Simulation summary

Compound, Symmetry, Case, Functional, Distance between the W-C neighbours that the load stretches most (at 27.5% tensile strain) [Å], Distance between the W-C neighbours that the load stretches most (at 30% tensile strain) [Å]
tungsten monocarbide, No. 187, "WC-type structure, under a constant hydrostatic tension of 2 GPa, in tension along [2-1-10], other stresses relaxed, stress and strain counted from the hydrostatic state", DFT (r2SCAN), 2.412, 2.427